First-principles data

Within binary-encounter-Bethe (BEB) theory on Hartree-Fock orbitals with an ωB97M-V threshold, gaseous W(CO)4(CNMe) (name: tetracarbonyl(methyl isocyanide)tungsten) (remark: not checked against measurements; its ionization threshold is unsure; Hartree-Fock's electronic state may differ from DFT's) is found to have a total EI cross section (50 eV) of 20.8 Å², a total EI cross section (70 eV) of 22.5 Å², a total EI cross section (100 eV) of 22.4 Å², a total EI cross section (200 eV) of 18.5 Å², a total EI cross section (500 eV) of 11.3 Å² and a total EI cross section (1000 eV) of 6.93 Å².